Computed values

LiDyO2 (Pnma) was studied in r2SCAN, where its √⟨u_a²⟩ of O at 298 K equals 0.078 Å, its root-mean-square displacement of oxygen atoms along b at 298 K equals 0.078 Å and its rms displacement of O along c at 298 K equals 0.076 Å.
Cs2LiPO4 (Cmc21) was studied in r2SCAN, where its √⟨u_a²⟩ of P at 298 K equals 0.086 Å, its root-mean-square displacement of phosphorus atoms along b at 298 K equals 0.117 Å, its rms displacement of P along c at 298 K equals 0.100 Å, its √⟨u_a²⟩ of O at 298 K equals 0.114 Å, its root-mean-square displacement of oxygen atoms along b at 298 K equals 0.144 Å and its rms displacement of O along c at 298 K equals 0.124 Å.
Within r2SCAN, Ca3(BO3)As (P63/mmc) is found to have an rms displacement of Ca along c at 298 K of 0.088 Å, a r.m.s. amplitude of thermal vibration of Ca transverse to the c-axis at T = 298 K of 0.090 Å, an rms displacement of B along c at 298 K of 0.089 Å, a r.m.s. amplitude of thermal vibration of B transverse to the c-axis at T = 298 K of 0.068 Å, an rms displacement of As along c at 298 K of 0.081 Å and a r.m.s. amplitude of thermal vibration of As transverse to the c-axis at T = 298 K of 0.096 Å.
Ba2TiOF6 (Cc) was studied in r2SCAN, where its √⟨u_a²⟩ of O at 298 K equals 0.125 Å, its root-mean-square displacement of oxygen atoms along b at 298 K equals 0.111 Å, its rms displacement of O along c at 298 K equals 0.075 Å, its √⟨u_a²⟩ of F at 298 K equals 0.119 Å, its root-mean-square displacement of fluorine atoms along b at 298 K equals 0.118 Å and its rms displacement of F along c at 298 K equals 0.121 Å.